Computed values

one-shot HSE06 on r2SCAN+rVV10 orbitals and geometries gives an isolated slab with 4 metal-atom layers built from bulk P21/c HfO2 in the (001) orientation (each face losing 2 O per 26 Å² and gaining 2 F for every O lost) (remark: not checked against measurements; the k-mesh can miss a band edge) an IP (average of both sides) of 10.45 eV, an electron affinity E_vac − EC (avg. of both sides) of 4.37 eV and a calculated band gap (counting any surface states) of 6.1 eV.
r2SCAN+rVV10 predicts that a free-standing (101) film of 6 cation layers cut from tetragonal (P42/nmc) Hf0.5Zr0.5O2 (indexed on a 3.6 × 3.6 × 5.2 Å cell, Hf and Zr in alternate planes, with 2 H2O taken up on each face per 45 Å² cell) (remark: not checked against measurements; sensitive to the arrangement of H; the k-mesh can miss a band edge) has an ionisation energy on the higher-vacuum-level side of 7.05 eV, an ionization potential (IP) at the face with the lower vacuum level of 6.89 eV, an electron affinity Eea of the termination with the higher vacuum energy of 2.23 eV, a lower-vacuum-level-side electron affinity of 2.07 eV and a calculated band gap (counting any surface states) of 4.8 eV.
one-shot HSE06 on r2SCAN+rVV10 orbitals and geometries gives an isolated slab with 5 metal-atom layers built from bulk P21/c ZrO2 in the (111) orientation (after in-plane lattice relaxation, areas referred to the as-cut slab, bare surfaces) (remark: this method missed its lab check; the k-mesh can miss a band edge) an ionisation energy from the bulk band edge (mean of both faces) of 7.92 eV.
HSE06 on r2SCAN+rVV10 geometries predicts that a free-standing (100) film of 6 cation layers cut from rutile (P42/mnm) TiO2 (in-plane lattice relaxed, with areas as cut, bare) (remark: not checked against measurements; the k-mesh can miss a band edge) has an IP (average of both sides) of 8.75 eV, an electron affinity E_vac − EC (avg. of both sides) of 4.98 eV and a calculated band gap (counting any surface states) of 3.8 eV.